Task: estimate the r2SCAN+rVV10 result for the reaction OH* + EtOH → OEt* + H2O (EtOH = ethanol) on amorphous Ta2O5 with 4.7×10¹⁴ OH/cm² (A = 1.27 nm² per cell) (remark: one patch of a glass that a learned potential made; the slab has a lower form).
Answer: length of the new Ta-O bond in the product 1.85 Å

Q: What does r2SCAN+rVV10 give for the reaction O-H* + TaCl5 → O-TaCl4* + HCl (first ligand exchange) on hydroxylated monoclinic HfO2(-111), with 2.3 terminal OH and 2.3 bridging OH per nm² (1.31 nm² cell) (remark: other bonds change too)?
A: The length of the new Ta-O bond in the product is 1.80 Å.